First-principles data

Crystal & Symmetry & System & Method & Remark & Principal ⁵⁵Mn hyperfine value (smallest in size) [MHz] & Principal ⁵⁵Mn hyperfine value (middle in size) [MHz] & Principal ⁵⁵Mn hyperfine value (largest in size) [MHz] & Core-polarization part of the isotropic ⁵⁵Mn hyperfine coupling [MHz] \\
\hline
monoclinic ZrO2 & P21/c & Mn on Zr's site, charge +2, spin 1/2, about C1 symmetry, nucleus: Mn with 6 O at 1.84 to 2.00 Å, part of the defect and with the most spin & HSE06 & transition-metal guests' couplings missed their lab check; the ground state is unsure; may be spin-contaminated; the orbital term is left out, and may be large & -303 & -347 & -360 & -777 \\